DFT results

Within r2SCAN+rVV10, P63/mmc C(0001) on I-42d CuGaTe2(110) (remark: this method failed a lab check: work of separation) is found to have a work of separation of 0.23 J/m2. the interface between Cd(0001) and IrSi(011) was studied in r2SCAN+rVV10, where its work of separation equals 1.61 J/m2, its W_ad (capped at 2γ_metal) equals 0.92 J/m2, its wetting angle equals 0 degrees and its metal–substrate distance equals 2.03 Å. P63/mmc Hf(0001) on P63/mmc TaS2(0001) was studied in r2SCAN+rVV10, where its work of separation equals 3.38 J/m2, its d_min (film–substrate) equals 2.51 Å and its contact potential difference (CPD) equals -1.51 eV. Within r2SCAN+rVV10, the interface between Cu3Au(111) and SnO2(110) (remark: this method failed a lab check: a work of adhesion's change between two substrates) is found to have a work of separation of 1.47 J/m2, a W_ad (capped at 2γ_metal) of 1.47 J/m2 and a wetting angle of 96 degrees.